Calculated properties

Ni2GaO4 (Fd-3m) was studied in r2SCAN+U, where its ΔH_f equals -1.50 eV per atom.
YAlSi (Cmcm) was studied in r²SCAN, where its ΔH_f equals -0.67 eV per atom.
Within r2SCAN+rVV10, a random solid solution of AgIn(Se1−xSx)2 (x = 0.75) (#122) is found to have a ΔH_f of -0.54 eV per atom.
Within r²SCAN, a random solid solution of ScNbxTa1−xO4 (x = 0.75) (#13) is found to have a ΔH_f of -3.39 eV per atom.